an independent-particle absorption spectrum (r²SCAN+rVV10, shifted to HSE06's gap) predicts that orthorhombic CsPbBr3 (gap: HSE06, wavelength: 589, thickness: 500) has a calculated height of the onset of absorption above the band gap of 0.15 eV, a refractive index at 589 nm of 2.05 and a birefringence at 589 nm of 0.077. r2SCAN gives Zr2Pb in I4/mmm, #139 a density of 9.16 g/cm³, an energy above competing phases of 23 meV/atom, a cohesive energy of 5.04 eV/atom and a states at Fermi level of 0.77 per eV per atom. r2SCAN predicts that Ca2ZnAl2N4 in C2/c, #15 has a volume of 12.4 Å³ per atom. r2SCAN predicts that Cs3BaI5 in R-3c, #167 has a volume of 56.6 Å³ per atom. the RPA on formation and cohesion (on PBEsol's orbitals) predicts that TiTc2 in I4/mmm, #139 has a cohesive energy by the RPA of 6.36 eV per atom. DD-RSH-CAM with spin-orbit coupling predicts that alpha-Sr3(PO4)2 in R-3m, #166 has a calculated band gap of 9.58 eV. r²SCAN+rVV10 predicts that In2Po2Te in Cc has an energy of formation of -0.32 eV per atom. r²SCAN+U gives K2MnO3 in P-1, #2 a calculated band gap of 2.78 eV.